Simulation summary

At the ωB97X-D3(BJ) level, the gas-phase abstraction Ru(EtCp)2 + OH → Ru(cyclo[C(CH2CH2)CHCHCHCH])(EtCp) + H2O shows a Hirshfeld charge of Ru in the first product of 0.29 e, a length of the newly formed O–H bond in the second product of 0.96 Å, a Mayer bond order between the newly bonded O and H atoms in the second product of 1.00 and a Hirshfeld charge of the oxygen atom in the second product of -0.33 e.
At the transition-state theory on optB88-vdW//r2SCAN+rVV10 level, the reaction OH* + Hhfac → hfac* + H2O (Hhfac = hexafluoroacetylacetone (enol)) on amorphous HfO₂ surface bearing 6.7 OH groups per nm² (1.19 nm² supercell, gas pressure 10 Pa) (remark: not checked against measurements; one patch of a glass that a learned potential made; other bonds change too; with estimated vibrations) shows an Arrhenius activation energy for desorption of the gaseous product at 250 °C of 1.70 eV and a log10 of the desorption rate constant of the gaseous product in s⁻¹ at 250 °C of -1.2.
According to DD-r2SCAN, the point defect Os_Si in β-silicon nitride (space group P6₃/m, #176) (net magnetization 2 μB (q = -4), 1 μB (q = -5), metastable geometry for q = -4) (remark: one charge is never the lowest (negative U); an unsure charge correction; such values missed their lab check) has a vertical emission energy for recombination of a conduction band electron with the defect in charge state -4 of 1.38 eV, a vertical photoionization energy for electron emission from charge state -5 of 2.89 eV, a vertical optical emission energy, defect to valence band, charge -5 before capture of 4.06 eV and an E_abs for hole photoemission to the valence band from q = -4 (vertical) of 5.58 eV.
According to HSE06, Rh on Al's site in alpha-Al2O3 (space group R-3c) (net spin 0 μB at charge 0 and 1 μB at charge -1) has a mass-weighted displacement ΔQ between charge states 0 and -1 of 1.53 amu^½ Å and a largest single-atom relaxation between charge states 0 and -1 of 0.19 Å.
At the r2SCAN level, an O atom (bonded to 1 In and 2 Ga; 3.25 Å from the defect) at an O vacancy holding one H (charge -1; as H on metal; the missing O was bonded to 2 In and 1 Zn; nearest metals In at 1.9 Å, Zn at 2.2 Å, In at 2.2 Å, Ga at 3.3 Å and Ga at 3.6 Å) in non-crystalline InGaZnO₄ (remark: such values missed their lab check; a learned potential made the glass; it may ionize in a larger cell; metals trap two of the electrons, and in HSE06 such forms are almost never as stable as charge +1; includes a lasting rearrangement of the glass) shows a C_Q(¹⁷O) of 4.98 MHz and an asymmetry ηQ of the quadrupole coupling tensor of 0.22.
At the ωB97M-V//PBE0-D3(BJ) level, the gas-phase reaction Ti(C5Me5)(NMe2)3 → Ti(C5Me5)(NMe2)2 + NMe2 (remark: not checked against measurements) shows a BDE_298 of 252.4 kJ mol⁻¹, a ΔG (298 K, 1 bar) of 187 kJ mol⁻¹, a ΔG (500 K, 1 bar) of 144 kJ mol⁻¹ and a ΔG (700 K, 1 bar) of 103 kJ mol⁻¹.
According to harmonic transition-state theory on rev-vdW-DF2, *AlH₂ + *NiCl₂ → *AlH₂Cl + *NiCl on the mixed Al/Ni-terminated NiAl(110) surface (remark: this method missed its lab check on barriers; the saddle is only one stage's, and another may be higher; DFT didn't follow the whole path) has a base-10 logarithm of the per-site forward rate constant in s⁻¹ at 200 °C and unit coverages of 11.1, a base-10 logarithm of the per-site forward rate constant in s⁻¹ at 300 °C and unit coverages of 11.4, a base-10 logarithm of the per-site forward rate constant in s⁻¹ at 400 °C and unit coverages of 11.5 and a log10 of the backward rate constant in site⁻¹ s⁻¹ at 300 °C and unit coverages of 9.0.
According to transition-state theory on optB88-vdW//r2SCAN+rVV10, the reaction O-H* + MoOCl4 → O-MoOCl3* + HCl at a full inhibitor layer of butylphosphonic acid (bound by BuPO3H2 + OH* → PC4H10O3* + H2O; 3.4 per nm²), less one molecule per cell, on amorphous SiO2 with 4.1 OH per nm² (1.45 nm² cell, gas at 10 Pa) (remark: not checked against measurements; one patch of a glass that a learned potential made; the slab has a lower form; with estimated vibrations) has a log10 of the forward rate constant from the adsorbed state (s⁻¹) at 400 °C of -3.1.
At the transition-state theory on rev-vdW-DF2//r2SCAN+rVV10 level, the reaction [C4H10N]* + HfCp(NMe2)3 → NMe2* + [C4H10N]Hf(C5H5)(NMe2)2 (HfCp(NMe2)3 = (cyclopentadienyl)tris(dimethylamido)hafnium) at a full inhibitor layer of butylamine (bound by BuNH2 → C4H10N* + ½ H2; 6.1 per nm²) on bare Cu(111) surface (1.48 nm² supercell, gas pressure 10 Pa) (remark: not checked against measurements; a surface atom is drawn up, over an unknown barrier; an inhibitor lifts off the surface, over an unknown barrier; from a constrained structure, not a true saddle; the final products' energy is unknown; with estimated vibrations) shows a base-10 logarithm of the per-site net rate in s⁻¹ at 150 °C, assuming no competing reactions of -30.7, a base-10 logarithm of the per-site net rate in s⁻¹ at 250 °C, assuming no competing reactions of -25.4 and a base-10 logarithm of the per-site net rate in s⁻¹ at 350 °C, assuming no competing reactions of -21.7.
At the rev-vdW-DF2 level, decomposition of adsorbed COH to adsorbed OH and adsorbed atomic carbon on Si-terminated TaSi₂(101̄2) (remark: not checked against measurements; the surface itself rearranges) shows an energy change of the surface reaction, each species adsorbed on its own of -0.97 eV.
At the rev-vdW-DF2 level, the reaction W(CO)2* → W(CO)* + CO* on W(110) (remark: this method missed its lab check) shows an Ea from the adsorbed reactant of 1.13 eV.
At the B2GP-PLYP-D3(BJ)//ωB97X-D3(BJ) level, electron-induced dipolar dissociation (DD) of an isolated OsBr molecule into Os⁺ and Br⁻ (remark: not checked against measurements; includes a large, rough spin-orbit shift) shows a reaction threshold energy from thermochemistry at 0 K of 8.18 eV.
At the HSE06 on r2SCAN+rVV10 geometries level, Ga₀.₇₅Sc₀.₂₅N with 16.7% cation-site Al doping in the layered-hexagonal (h-BN-type) phase, layers held planar (0 GPa, Ga₂₈Sc₁₂Al₈N₄₈ quasirandom supercell, single configuration) (remark: this method missed its lab check) shows a computed band gap Eg (counting any defect levels) of 3.02 eV.
At the transition-state theory on rev-vdW-DF2//r2SCAN+rVV10 level, the reaction Ru(tmm)(CO)3 → Ru(tmm)(CO)2* + CO* (Ru(tmm)(CO)3 = tricarbonyl(trimethylenemethane)ruthenium) at a full inhibitor layer of aniline (bound by aniline → C6H6N* + H*; 4.5 per nm²), less one molecule per cell, on clean C54-TiSi₂(001) (1.57 nm² supercell, gas pressure 10 Pa) (remark: not checked against measurements; a spectator ligand has slipped on or left its metal; from a constrained structure, not a true saddle; other bonds change too; the inhibitors move aside, over an unknown barrier; the product can fall back, so it assumes a further step that takes 1 s; the slab has a lower form; the top may be a constrained point on the way into the layer; with estimated vibrations) shows a base-10 logarithm of the per-site net rate in s⁻¹ at 150 °C, assuming no competing reactions of -21.8, a base-10 logarithm of the per-site net rate in s⁻¹ at 250 °C, assuming no competing reactions of -20.5 and a base-10 logarithm of the per-site net rate in s⁻¹ at 350 °C, assuming no competing reactions of -19.7.
According to transition-state theory on r2SCAN+rVV10, the etch step (*Si)2(*SiF)Si• + CH2F2(g) → (*Si)2(*SiF)SiF + CH2F(g) (the dangling bond taking F from CH2F2) on Si(100)-(2×1), with one F on each dimer atom (1.18 nm² cell) (remark: this method missed its lab check on barriers; semilocal DFT tends to lower or remove radicals' barriers) has a base-10 logarithm of the reaction rate in s⁻¹ per unoccupied site, starting from the gaseous reactant at 1 Torr and 25 °C of -4.6, a base-10 logarithm of the reaction rate in s⁻¹ per unoccupied site, starting from the gaseous reactant at 1 Torr and 250 °C of -1.4, a base-10 logarithm of the reaction rate in s⁻¹ per unoccupied site, starting from the gaseous reactant at 1 Torr and 600 °C of 0.5, a log10 of the rate constant in s⁻¹ for reaction from the adsorbed state at 25 °C of -0.7, a log10 of the rate constant in s⁻¹ for reaction from the adsorbed state at 250 °C of 5.2 and a log10 of the rate constant in s⁻¹ for reaction from the adsorbed state at 600 °C of 8.4.
At the DLPNO-CCSD(T)/CBS//B3LYP-D4 plus ωB97M-V/SMD solvation level, Si–H bond scission by OH⁻(aq) in the SiGe model cluster SiH(GeH₃)F–H (explicit solvation by 3 further H2O, 1 mol dm⁻³ etchant, associative mechanism as an alternative to the lowest route found) (remark: this method missed its lab check; rough, as a constrained structure stands in for a saddle) shows a Gibbs energy of activation at 25 °C taken as the largest increase from the reactants or any preceding minimum of 63.2 kJ mol⁻¹.
At the ωB97M-V//ωB97X-D3(BJ) level, the gas-phase dissociation HfCl(OMe)2 → HfCl(OMe) + OCH3 (remark: not checked against measurements; the spin-orbit correction may lower a closed shell slightly too much) shows a D_0 of 4.89 eV.
According to r2SCAN, an O atom (bonded to 1 In and 2 Ga; 1.79 Å from the defect) at interstitial H (charge +1; as a hydroxyl; nearest metals Ga at 2.4 Å, In at 2.7 Å, In at 2.8 Å, Ga at 3.1 Å and Ga at 3.3 Å) in amorphous In-Ga oxide (In:Ga = 1:1) (remark: such values missed their lab check; a learned potential made the glass) has a C_Q(¹⁷O) of 4.23 MHz and an asymmetry ηQ of the quadrupole coupling tensor of 0.46.
According to r2SCAN+rVV10, Hf(OiPr)4 adsorbed on TiN(111), with a full layer of O in the places of the next N, and H on one O in three (coverage 0.62 per nm², intact) (remark: not checked against measurements; an idealized termination; counts from the monomer, though the vapour can be largely dimers) has an E_slab+ads − E_slab − E_ads,free of -2.76 eV.
According to r2SCAN+rVV10//PBE0-D3(BJ), the gas-phase reaction SiH3Cl → SiHCl + H2 (remark: not checked against measurements) has an enthalpy of reaction at 298 K of 210.4 kJ mol⁻¹.
At the r2SCAN level, interstitial O at the asymmetric 61.9° grain boundary (1 -5 5)/(-7 -1 1) (Σ17) in bcc Mo (site ranked 45 of 60 from the most stable by a learned potential, 0.71 solute atoms per nm²) (remark: not checked against measurements) shows an E_seg relative to the most stable site in bulk Mo (negative if bound) of -0.44 eV.
According to rev-vdW-DF2, the dissociation of adsorbed Al(CH₃)F into adsorbed AlF and CH₃ on the Al-terminated Al₃Ta(110) surface (remark: this method puts whole depositions too far uphill) has an energy change of the surface reaction, each species adsorbed on its own of 0.83 eV.
According to r2SCAN with HSE06 band edges, interstitial Ti in β-Ga2O3 (space group C2/m) (in the growth that favours it most, with chemical potentials relative to the elements of -3.27 eV for Ti) (remark: a lower state may be missing; not checked against measurements) has an energy of formation for net charge +2 with the electron chemical potential at the VBM of -2.11 eV.
According to PBEsol on rescaled r2SCAN geometries (VASP), Mn substituting for Ga at an intrinsic stacking fault (ISF) on (111) in gallium(III) arsenide (space group F4̄3m, #216) (net charge -1 e) (remark: not checked against measurements; uncertain by about 0.005 eV from the potential step across the fault) has a dopant segregation energy at the site closest to the fault plane, taken from the side of the polar fault with the lower dopant energy, negative values meaning segregation is favored of -0.014 eV.
At the LAK + Boltzmann transport with a constant relaxation time level, VIr3 (space group Pm-3m) (r2SCAN structure) (remark: the same calculation in r2SCAN missed its lab check on Hall coefficients for a constant mean free path) shows an ordinary low-field Hall coefficient RH at 295 K (negative for electrons) of 3.34 ×10⁻¹⁰ m³/C.
According to r2SCAN, a single interstitial Ga atom in a-Al₂O₃ (lowest-energy site per supercell, averaged over supercells) (remark: not checked against measurements; a learned potential made the glass; charge or spin leaves the guest in some cells) has a (+1/0) defect level above the top of the valence band of 3.95 eV.
According to r2SCAN on r2SCAN+rVV10 geometries, one Ar atom in amorphous GeS2 (at one cell's lowest site, centred 3.01 Å from the nearest atom of the undisturbed glass, closest contact Ar to S 3.46 Å) (remark: not checked against measurements; a learned potential made the glass) has a gas insertion energy E_ins (w.r.t. the free gas, negative for binding) of 0.11 eV.
At the optB88-vdW//rev-vdW-DF2 level, Al-to-Rh ligand transfer on Al/Rh-terminated RhAl(110) (Al(CH₃CH(CH₂)CH₃)3Cl* + Rh(PF₃)₂* → Al(CH₃CH(CH₂)CH₃)2Cl* + Rh(CH₃CH(CH₂)CH₃)(PF₃)₂*) (remark: the same calculation in rev-vdW-DF2 missed its lab check) shows an activation energy relative to the separately adsorbed reactants of 1.03 eV.
At the HSE06 level, the point defect Cuᵢ in bixbyite indium(III) oxide (space group Ia3̄, #206) (remark: a lower state may be missing; this method missed its lab check) shows a lower limit of the stable charge states of 0.00 e.
According to RPBE//rev-vdW-DF2, the reaction SiCH3* + H* → CH4* + Si* on Si-terminated MnP-type RhSi(011) (axes b < a < c) has an activation energy relative to the separately adsorbed reactants of 1.93 eV.
At the ωB97X-D3(BJ) level, gaseous SnF(NH2)3⁻ (doublet, anion of: triamidofluorotin) shows a largest nitrogen–tin–nitrogen bond angle of 108 degrees.
At the HSE06 on r2SCAN geometries level, a Ga atom (bonded to 5 O; 3.21 Å from the defect) at an O vacancy holding one H (charge +1; as H on metal; the missing O was bonded to 3 Ga; nearest metals Ga at 1.8 Å, Ga at 2.3 Å, Ga at 2.8 Å, Ga at 3.0 Å and Ga at 3.1 Å) in amorphous InGaZnO_x (In/Ga/Zn molar ratio 1/4/1) (remark: such values missed their lab check; a learned potential made the glass) shows a quadrupole interaction constant C_Q of the ⁷¹Ga nucleus of 7.4 MHz.